First-principles data

Formula; Space group; Theory; Remark; Heat of formation [eV/atom]
LuAP; R3c; SevenNet-0+D3(BJ) (machine-learned potential); -; -3.46
InAlAs₂; P4/mmm; r2SCAN+rVV10; -; -0.15
Hf₃VC₂N₂; P3m1; PBE; doubtful: it includes the strain energy of another functional's geometry; -0.62
TmRe₂Fe₁₀; Immm; PBE; -; -0.05